Simulation summary

| formula | space group | system | theory | remark | result |
|---|---|---|---|---|---|
| α-cristobalite SiO2(101) slab bearing 4.9 single silanols (≡Si-OH) per square nanometer of surface | - | those unreacted O-H bonds that were held in place (5 per cell) around the step O-H* + Si(nPr)Cl3 → O-Si(nPr)Cl2* + HCl, slab model with a cell area of 1.6 nm² | finite-field PBEsol | not checked against measurements; the product may have lower forms; each bond is taken as a local mode | summed infrared intensity of their stretches (after the step, field normal to the surface) 36 km/mol |
| cubic BAs | F-43m, No. 216 | vanadium on the B site, net magnetization 2 μB (q = 0), 3 μB (q = -1), metastable geometry for q = -1 | DD-r2SCAN | such barriers missed their lab check, and real ones can be far lower | Marcus capture barrier (electron capture at charge 0) 0.00 eV; Marcus capture barrier (hole capture at charge -1) 2.30 eV |
| bare InP (110) substrate | - | surface In atom (bonded to 3 P, and to O of the adsorbate; 0.2 Å below the adsorbate-free surface's top heavy atom) beside the adsorbed product of the step H2O → OH* + H* (H2O dissociates at a bond to H), surface coverage 0.68 nm⁻² | HSE06 ΔSCF on r2SCAN+rVV10 geometries | its lab check passed, but had no case like this; its calibration, in a metal, may not carry over; the product may have lower forms | core-level In 3d5/2 binding energy (from the vacuum level of the adsorbate-free surface, calibrated to one measured line) 448.85 eV |
| gaseous Fe(C12H12) (C12H12 has SMILES c1c[cH-]c(CCc2ccc[cH-]2)c1) | - | from the crystal with space group Pbca, 8 formula units per primitive cell | rev-vdW-DF2 | - | dipole moment 0.62 D; mean Fe-C bond length 2.026 Å |
| PtAl2 | Fm-3m, No. 225 | Sb on the Al site | PBEsol on r2SCAN geometries | not checked against measurements | solution energy (against bulk Sb and bulk Al) 0.88 eV |
| AlN | - | vacancy–S defect pair (v_Al–S_N), charge 0, spin 1, about Cs symmetry, nucleus: Al with 3 N at 1.86 to 1.87 Å and 1 S at 2.25 Å, 3.83 Å from the atom with the most spin, mean of 2 alike | PBEsol on HSE06 geometries | the isotropic part lacks core polarization | isotropic ²⁷Al hyperfine coupling a 1.98 MHz; axial ²⁷Al hyperfine coupling b (A∥ = a + 2b) 1.00 MHz |
| amorphous In-Ga-O with In:Ga = 1:5 | - | Ga atom (with a share of the trapped electrons; neighbours O at 1.79, 1.91 and 2.03 Å; nearest metal Ga at 2.43 Å; 1.8 Å from the defect) at an O vacancy (charge 0; the missing O was bonded to 1 In and 2 Ga; nearest metals Ga at 1.3 Å, Ga at 1.8 Å, In at 2.4 Å, Ga at 3.3 Å and Ga at 3.6 Å) | HSE06 on r2SCAN geometries | such values missed their lab check; a learned potential made the glass | quadrupole coupling C_Q of ⁷¹Ga -37.0 MHz; field-gradient asymmetry η 0.55 |
| 3C-SiC | F-43m | C on Si's site next to C on Si's site, 3C polytype, charge +1, spin 1/2, about Cs symmetry, nucleus: C with 1 C at 1.57 Å and 2 Si at 1.90 Å, with the most spin | r2SCAN on HSE06 geometries | in a test radical the isotropic part was over 25% off the all-electron value | isotropic ¹³C hyperfine coupling a 157 MHz; axial ¹³C hyperfine coupling b (A∥ = a + 2b) 63.4 MHz |